| crystal | space group | system | method | remark | result |
|---|---|---|---|---|---|
| CsPdH3 | P63/mmc | - | HSE06 | - | volume 18.5 Å³/atom |
| CaAgZn2 | R3m | - | r2SCAN | - | resistivity ρ at 300 K 16.9 μΩ-cm |
| Mn2FeRu | Pmm2 | at 4 GPa | OFR2 | - | volume 10.9 Å³/atom |
| VW3Se4Te4 | Pmm2 | - | HSEsol | - | theoretical band gap 0.00 eV |
| PtSeTe | P-3m1 | -1.5% uniaxial strain along [1-100] | r2SCAN+D3(BJ) | - | DOS near EF (about ±0.2 eV) 0.352 states/eV per atom; ΔE vs. the undeformed cell 1.886 meV atom⁻¹; uniaxial stress σ (positive in tension) -1.826 GPa |
| ordered Na0.5Li1.5O | P-4m2 | - | HSEsol | - | theoretical minimum direct energy gap 5.442 eV |
| ZrO2 | P42/nmc | -1% uniaxial strain along [001] | r2SCAN | - | average transverse strain 0.107 % |
| CaZrO3 | R3c | - | rigid-ion Morse (force field) | without LO-TO splitting | ω_max(Γ) 905 cm⁻¹ |
| MgNa2GeTe4 | I-42m | - | r2SCAN | - | electron effective mass 0.31 m₀ |
| Co2CsP2 | I4/mmm | - | PET-OMat-S (machine-learned potential) | - | modulus of rigidity (Hill average) 32.04 GPa; E_VRH 79.49 GPa; single-crystal elastic constant C11 116.8 GPa; single-crystal elastic constant C12 27.68 GPa; single-crystal elastic constant C13 30.72 GPa; single-crystal elastic constant C33 64.06 GPa |
| NaKCsH2F | I4mm | - | r2SCAN+D3(BJ) | - | ε∞ (isotropic average) 2.462; polarization-averaged long-wavelength refractive index 1.569; linear birefringence (e-ray index minus o-ray index) 0.006 |
| Cu7Al | P-6m2 | on the lattice of Zn7Al | LDA | - | DOS near EF (about ±0.2 eV) 0.301 states/eV per atom |
| Sn2Cd2AsSb3 | C2 | +3% uniaxial deformation along [100], cell otherwise fixed | PBEsol | - | frequency of the lowest Γ-point optical mode (negative values denote imaginary frequencies) 36.36 cm⁻¹ |
| Hf2Ti2CN3 | P4mm | - | PET-OMat-S (machine-learned potential) | - | single-crystal elastic constant C44 134.3 GPa; Poisson's ratio νH in the Hill approximation 0.237; longitudinal sound velocity vl (polycrystalline) 6.907 km s⁻¹; vt (polycrystal) 4.054 km s⁻¹; Debye temperature derived from elastic moduli 602.3 K |
| Nb5Hf | C2/m | - | HSE06 | - | theoretical band gap 0.00 eV |
| AgBa2NaBr6 | R3 | 2 GPa | r2SCAN | - | theoretical minimum direct energy gap 3.550 eV |